Simulation summary

a thermal average over PBEsol's bands (fitted to HSE06's) gives GaAlN2 in P3m1 an electrons' conductivity mass on HSE06's bands of 0.261 mₑ.

r2SCAN+rVV10 predicts that monoclinic Bi3ScSe6 in No. 11 has a lattice thermal conductivity along a at 300 K by the Boltzmann equation in r2SCAN of 0.51 W/(m K), a lattice thermal conductivity along b at 300 K by the Boltzmann equation in r2SCAN of 0.94 W/(m K), a lattice thermal conductivity along c at 300 K by the Boltzmann equation in r2SCAN of 0.40 W/(m K), a free path beyond which half of the heat is carried at 300 K by the Boltzmann equation in r2SCAN of 5.6 nm, a mean lattice thermal conductivity with one isotope of each element at 300 K by the Boltzmann equation in r2SCAN of 0.63 W/(m K) and a share of the heat-carrying phonons' scattering that is by four-phonon collisions at 300 K by the Boltzmann equation in r2SCAN of 10.5 %.

perturbation theory (r2SCAN) gives β-NaSn an electronic permittivity, as AMSET was given it of 19.3.

r2SCAN gives cubic NTlZr3(110) in No. 221 a work function of 3.1 eV.